Calculated properties

We ran DD-PBE0 on HSE06 geometries on the complex formed by a substitutional zirconium impurity at the hafnium site and a substitutional titanium impurity at the hafnium site in HfO₂ [Pca2₁] (charge +1, spin 1/2, about C1 symmetry, nucleus: Ti with 7 O at 1.88 to 2.27 Å, part of the defect, 2.15 Å from the atom with the most spin) (remark: transition-metal guests' couplings missed their lab check; a lower, rearranged state exists; the electron may be partly the host's own; the orbital term is left out, and may be large) and found that its dipolar hyperfine constant T for ⁴⁷Ti (A∥ = a_iso + 2T) is -0.23 MHz.
We ran r2SCAN ΔSCF on r2SCAN+rVV10 geometries on an Al atom (bonded to 3 N, and to 3 Mo of the surface) of intact adsorbed Al(NMe2)3 on uncovered (110) face of molybdenum (adsorbed at an areal density of 0.89/nm²) (remark: not checked against measurements) and found that its core-level Al 2p3/2 binding-energy shift (relative to Al bonded to 3 N in gaseous Al(NMe2)3, after adding the adsorbate-free surface's work function) is -0.61 eV, its initial-state part of the Al 2p3/2 shift (relative to Al bonded to 3 N in gaseous Al(NMe2)3, after adding the adsorbate-free surface's work function) is 1.95 eV and its final-state (screening) part of the Al 2p3/2 shift (relative to Al bonded to 3 N in gaseous Al(NMe2)3, after adding the adsorbate-free surface's work function) is -2.56 eV.
We ran HSE06 on Ge on Y's site next to interstitial O in cubic Y2O3 [Ia-3] (charge +2, spin 1/2, on the Y site with 6 O at a mean 2.28 Å, about C1 symmetry, nucleus: O with 4 Y at 2.23 to 2.34 Å, 2.73 Å from the atom with the most spin) and found that its local p-channel spin population (PAW-sphere projection) is 0.055 electrons.
We ran r2SCAN+rVV10//rev-vdW-DF2 on the reaction Co(cyclo[C(CHCH3)CHCHCHCH])(EtCp)* → Co(EtCp)* + cyclo[C(CHCH3)CHCHCHCH]* on Si-terminated CoSi2(111) precovered with 16.1 Si per nm² (surface cell area 1.49 nm²) (remark: the same calculation in rev-vdW-DF2 missed its lab check on clean surfaces' barriers; DFT didn't follow the whole path) and found that its forward barrier Ea,fwd, referenced to the adsorbed reactant is 1.57 eV and its activation energy of the reverse reaction from the separately adsorbed products is 3.08 eV.
When an ordered monolayer of the thiol C10H5F17S (R-SH → RS* + ½ H2, R = 1H,1H,2H,2H-perfluorodecyl) on clean Ti(0001) single-crystal surface is calculated with optB88-vdW on rev-vdW-DF2 geometries (remark: this kind of calculation missed its lab check; r2SCAN+rVV10's magnetism here may be an artefact; at one density or more, without spin, though the layer may be magnetic), the packing density with the lowest energy per molecule among 2.25, 2.69 and 3.37 is 2.69 molecules/nm².
We ran HSE06 on the complex formed by a substitutional zinc impurity at the aluminum site and a substitutional carbon impurity at the aluminum site in α-Al₂O₃ [R3̄c] (charge +1, spin 1/2, about C1 symmetry, nucleus: Zn with 5 O at 1.93 to 2.14 Å, part of the defect, 1.94 Å from the atom with the most spin) (remark: the isotropic part lacks core polarization) and found that its principal component of A(⁶⁷Zn) with the smallest absolute value is -11.7 MHz, its middle ⁶⁷Zn A-tensor principal value (ordered by magnitude) is -19.8 MHz and its largest-magnitude principal value of the ⁶⁷Zn hyperfine tensor is -22.3 MHz.
We ran r²SCAN on interstitial Si near the interface of SiO2 on Si(001) (model 3) (4.2 Å into the amorphous SiO2 from interface 1, bonded to 4 O at charge +2, bonded to 3 O + 1 Si at charge 0, Fermi level at the VBM of Si, against Si) (remark: one site in one model; the defect moves or rebonds away from this site; not checked against measurements) and found that its formation energy for a defect charge of +2 is 4.30 eV, its formation energy for a defect charge of +1 is 3.19 eV and its formation energy for a defect charge of 0 is 3.10 eV.
When interstitial Cl near the interface of amorphous Al2O3 on amorphous InGaZnO4 (0.9 Å into the amorphous InGaZnO4 from interface 1, bonded to 1 Ga + 1 Zn at charge +1, bonded to 1 Ga + 1 Zn at charge -1) is calculated with HSE06 (remark: one site in one model; a metastable level; the glass itself may hold the carrier; includes a wider rearrangement of the stack; the defect moves or rebonds away from this site; not converged with the cell's size; this method missed its lab check), the thermodynamic charge-state transition energy (0/-1) measured from the valence band top of amorphous InGaZnO₄ is 0.57 eV, the EC − Et (0/-1, a-InGaZnO₄) is 2.05 eV, the thermodynamic charge-state transition energy (0/-1) measured from the valence band top of amorphous Al₂O₃ is 0.17 eV and the EC − Et (0/-1, a-Al₂O₃) is 5.27 eV.
We ran HISS on the F_O defect in a-In-Zn-O (In/Zn = 1/5) (remark: a learned potential made the glass; not checked against measurements; a lower hop is often missed; one hop doesn't show how mobile it is; the sites that gave a value needn't be typical) and found that its standard deviation across sites of the lowest single-hop activation energy of F, charge +1 is 0.44 eV.
We ran rev-vdW-DF2 on the reaction Ti(N(CH3)2)2Cl2(g) → 1/2 TiN(s) + C(s) + 1/2 TiCl4(g) + 3/4 N2(g) + 3 CH4(g) (remark: this method missed its lab check, putting depositions too far uphill) and found that its ΔE_elec of reaction is -1.68 eV, its ΔG at 200 °C with each gas at 1 bar is -3.88 eV, its ΔG at 300 °C with each gas at 1 bar is -4.27 eV and its ΔG at 400 °C with each gas at 1 bar is -4.66 eV.
When Pd interstitial at the 30° Shockley partial dislocation in Ge [Fd3̄m] (Burgers vector 1/6⟨112⟩, line along ⟨110⟩, glide plane (111), core structure: glide set, with its core atoms paired along the line, one defect per 16.1 Å of line) is calculated with dielectric-dependent r2SCAN hybrid on r2SCAN geometries (remark: the same calculation in r2SCAN missed its lab check in Si; an electronic state is unsure), the defect–dislocation binding energy for q = 0, positive for attraction is 0.78 eV.
We ran r2SCAN+rVV10//rev-vdW-DF2 on the reaction 5/3 Ni2Al3(s) + NiCl2(g) → 2/3 AlCl3(s) + 13/3 NiAl(s) (remark: this method missed its lab check, putting depositions too far uphill) and found that its ΔE_elec of reaction is -4.65 eV, its ΔG at 200 °C with each gas at 1 bar is -3.72 eV, its ΔG at 300 °C with each gas at 1 bar is -3.53 eV and its ΔG at 400 °C with each gas at 1 bar is -3.35 eV.
When the complex formed by a silicon antisite on the carbon site and a silicon antisite on the carbon site in 4H-SiC (4H polytype, charge +1, spin 1/2, on the hexagonal site of C and the hexagonal site of C, about Cs symmetry, nucleus: Si with 4 C at 1.86 to 1.89 Å, 3.75 Å from the atom with the most spin, mean of 2 alike) is calculated with PBEsol on HSE06 geometries, the net spin within the atom's Voronoi cell is 0.005 electrons.
When polar Pca2₁ Hf₀.₅Zr₀.₅O₂ containing Sr on 6.25% of cation sites together with compensating O-site vacancies on 3.12% of O sites ((001)-oriented film at 0% epitaxial strain, biaxial, one Hf₁₅Zr₁₅Sr₂O₆₂ special quasirandom structure, uniform switching through the Pbcm phase, oxygen ions passing through the cation planes) is calculated with HSE06 on r2SCAN+rVV10 geometries (remark: not checked against measurements), the transition-state energy for polarization switching, relative to the initial polar state is 155.7 meV per formula unit.
When a tungsten interstitial in MgZnSe₂ [P4̄m2] (alloy with ordered site occupancies) is calculated with r2SCAN+rVV10 (remark: the spin is unsure; a lower state may be missing), the number of singly occupied orbitals in the +3 charge state is 3, the number of singly occupied orbitals in the +2 charge state is 2, the number of singly occupied orbitals in the +1 charge state is 1, the number of singly occupied orbitals in the 0 charge state is 0.0, the number of singly occupied orbitals in the -1 charge state is 1 and the W site-projected magnetic moment inside the PAW augmentation sphere, defect charge +3 is 2.41 μB.
We ran HSE06 ΔSCF on r2SCAN geometries on an O atom (neighbours Zn at 1.94 Å (which has 4 O), Zn at 1.98 Å (4 O), Zn at 2.00 Å (4 O), In at 2.16 Å (6 O)) in amorphous indium zinc oxide with an atomic In:Zn ratio of 1:2 (defect-free, melt-quenched sample 3) (remark: not checked against measurements; a learned potential made the glass) and found that its oxygen 1s core-level binding energy minus its mean value in the film without defects is 0.43 eV.
When an O atom (bonded to 2 In and 1 Ga at 1.87 to 2.15 Å) in a-InGaZnO (In:Ga:Zn = 1:4:1) (defect-free, melt-quenched sample 6) is calculated with HSE06 on r2SCAN geometries (remark: such values missed their lab check; a learned potential made the glass), the C_Q (e²qQ/h) of ¹⁷O is 6.15 MHz.
When the gas-phase dissociative ionization e⁻ + MoO2Cl2(AsH3) → MoOCl2(AsH3) + O⁺ + 2 e⁻ is calculated with CCSD(T)//ωB97X-D3(BJ) (remark: not checked against measurements; a large triples correction; a ground state's spin is unsure), the thermodynamic threshold energy at 0 K is 19.20 eV.
We ran PBEsol on rescaled r2SCAN geometries on a suspended (101)-oriented film, 1.19 nm in thickness, of MoSi₂ [I4/mmm] (12 atomic layers thick, terminated on each side by Si 0.99 Å above the next Mo plane before relaxation, ordered top-side O adsorption at 7.4×10¹⁴ atoms/cm²) (remark: not checked against measurements) and found that its energy of adsorption per oxygen atom from 1/2 O₂, negative when bound, neglecting zero-point vibrations is -3.25 eV.
When the aqueous [Hf(C₄H₃O₅)(OH)(H₂O)₃] complex (distorted capped octahedral, singlet, ligand bound by 1 alcohol O and 2 carboxyl O; ligand, in any protonation state: L-malate) is calculated with B3LYP-D4/C-PCM with no outer waters, the highest vibrational wavenumber in the harmonic approximation is 3835 1/cm.
We ran DD-PBE0 on HSE06 geometries on Zn on Al's site next to Zn on Al's site in wurtzite AlN [P63mc] (charge 0, spin 1, about Cs symmetry, nucleus: Al with 4 N at 1.87 to 1.90 Å, 1.87 Å from the atom with the most spin, mean of 2 alike) (remark: sensitive to the k-mesh; the isotropic part lacks core polarization) and found that its a_iso(²⁷Al) is -13.1 MHz and its axial part b of the aluminum-27 hyperfine interaction (A∥ = A_iso + 2b) is 0.52 MHz.
We ran r²SCAN on an In atom (bonded to 6 O at 2.10 to 2.25 Å) in a-InGaZnO (In:Ga:Zn = 4:1:1) (defect-free, melt-quenched sample 6) (remark: such values missed their lab check, which had only other elements; a learned potential made the glass) and found that its ¹¹⁵In nuclear quadrupole coupling constant (C_Q) is 104 MHz and its ηQ is 0.80.
When Cl_i near the SiO₂/Si₃N₄ interface (on the a-SiO₂ side, 2.5 Å from interface 2, bonds: 1 N at charge +1, 1 Si at charge -1) is calculated with r²SCAN (remark: one site in one model; shallow levels aren't counted), the most stable defect charge state with the Fermi energy at the amorphous Si₃N₄ valence-band edge is 0.00 e and the thermodynamically stable charge state for EF at the a-Si₃N₄ CBM is -1 e.
When a Zn atom (bonded to 5 O; to 4 O without the defect; 3.97 Å from the defect) at interstitial H (charge -1; as H on metal; nearest metals Zn at 1.7 Å, In at 1.9 Å, Zn at 2.2 Å, Zn at 3.3 Å and Zn at 3.3 Å) in amorphous In-Ga-Zn oxide (In:Ga:Zn = 5:1:6) is calculated with LAK on r2SCAN geometries (remark: such values missed their lab check; a learned potential made the glass; usually not the lowest form at this charge; the sign means little, as η is near 1), the ⁶⁷Zn quadrupolar coupling constant C_Q is 19.1 MHz.
We ran HSE06 on Si-doped wurtzite Zn₀.₆₇Mg₀.₃₃O with Si on 2.08% of cation sites and charge-compensating vacancies on 2.08% of cation sites (zero pressure, one Zn₃₀Mg₁₆SiO₄₈ SQS) (remark: not checked against measurements) and found that its kt² is 11.9 %.
When the complex formed by a substitutional tungsten impurity at the hafnium site and a substitutional silicon impurity at the hafnium site in HfZrO₄ [Pc] (ferroelectric orthorhombic phase with alternating (001) planes of Hf and Zr, q = -1, S = 3/2, near-C1 symmetry) is calculated with PBEsol on HSE06 geometries, the spin population summed over all Hf atoms is 0.06 electrons, the spin population summed over all O atoms is 0.73 electrons, the spin population summed over all Si atoms is 0.00 electrons, the spin population summed over all W atoms is 1.98 electrons and the spin population summed over all Zr atoms is 0.23 electrons.
When the gas-phase oxidative addition CoH(PF3)3 + SiH2Cl2 → CoH2(SiHCl2)(PF3)3 is calculated with collision theory for hard spheres 5 Å across (remark: not checked against measurements; no saddle was found, and the real rate may be far lower; may be far slower at low pressure), the upper bound on log10 k_HPL at 100 °C (k in cm³/molecule/s) is -9.6, the upper bound on log10 k_HPL at 200 °C (k in cm³/molecule/s) is -9.5, the upper bound on log10 k_HPL at 300 °C (k in cm³/molecule/s) is -9.5 and the upper bound on log10 k_HPL at 400 °C (k in cm³/molecule/s) is -9.5.
We ran rev-vdW-DF2 on surface decomposition of CH₃CCHC(CH₃)O* to CH₃CCHCCH₃* + O* on the Al termination of Ni₂Al₃(101̄1) and found that its C-O bond length in the transition state (breaking bond) is 2.02 Å, its magnitude of the TS imaginary frequency with the slab atoms held fixed is 220 1/cm, its q_Bader(ads) at the TS is -2.62 e and its ZPVE correction to the forward barrier height is -0.06 eV.
When Zn-site Sn near the a-Al₂O₃/a-InGaZn₄O₇ interface (7.0 Å into the amorphous InGaZn4O7 from interface 2, at a site bonded to 4 O, Fermi level at the VBM of amorphous InGaZn4O7, against grey Sn and hcp Zn) is calculated with r²SCAN (remark: one site in one model; not checked against measurements), the formation energy for a defect charge of +2 is -2.48 eV.
When the reaction ZrCp2* → Zr(Cp)* + (Cp)* on Al-terminated D023-ZrAl3(110) is calculated with harmonic transition-state theory on r2SCAN+rVV10//rev-vdW-DF2 (remark: the same calculation in rev-vdW-DF2 missed its lab check on barriers; the saddle is mainly another motion than the bond's breaking), the log10(kf/s⁻¹) at 200 °C is 9.0, the log10(kf/s⁻¹) at 300 °C is 9.8, the log10(kf/s⁻¹) at 400 °C is 10.3 and the log10 of the reverse rate coefficient in s⁻¹ per surface site at 300 °C, for unit coverages of the reacting species is 5.5.
When a substitutional phosphorus impurity at the oxygen site in paratellurite (TeO₂) is calculated with HSE06 (remark: the host's gap may be too narrow; not checked against measurements), the (1+/3+) defect level above the top of the valence band is 1.95 eV, the (1+/3+) defect level below the bottom of the conduction band is 2.24 eV, the (0/1+) defect level above the top of the valence band is 3.39 eV and the (0/1+) defect level below the bottom of the conduction band is 0.81 eV.
We ran DD-PBE0 on HSE06 geometries on Au on Zr's site in monoclinic ZrO2 [P21/c] (charge 0, spin 1/2, about C1 symmetry, nucleus: O with 2 Zr at 2.08 to 2.12 Å and 1 O at 2.38 Å, with the most spin) (remark: this charge is never the stable one) and found that its ¹⁷O hyperfine coupling (Axx + Ayy + Azz)/3 is -40.4 MHz, its ¹⁷O anisotropic hfi parameter (A∥ − a)/2 is -117 MHz, its ¹⁷O CQ is -13.1 MHz and its net spin within the atom's Voronoi cell is 0.774 electrons.